Computed values

compound, space group, method, remark, me* [m_0]
Hg3Zn4S7, I-4m2, TASK, -, 0.19
SnPtS4, Imma, MGGAC, -, 0.50
Li2LaLuTe4, P2/m, AM05, doubtful, 0.35
BiTaS4, I41/a, PBEsol, -, 0.46
LaScCu2O4, P-3m1, PBEsol, -, 0.96
Cs2RbMg3H9, R-3m, PBEsol, -, 0.37
Ba3Sc2Cu2O5Se2, I4/mmm, PBEsol, -, 0.42
BeHgCdSe3, Imm2, HSE06, -, 0.12
PbSn2ZnSe2S2, Cm, HLE16, -, 0.57
Sr2Lu2Cu2SeS5, Cm, r2SCAN, -, 0.57
Cs2AuH5, I4mm, PBEsol, -, 0.75
Li2CdGeBr6, R3, TASK, -, 0.84
KNaTeBr4Cl2, C2, PBEsol, -, 1.22
KNaLi2Se2, P4mm, PBEsol, -, 0.26
NaAgIn2S2Te2, C2, HSE06, -, 0.17
Mg2CdZnSe4, Cm, PBEsol, -, 0.14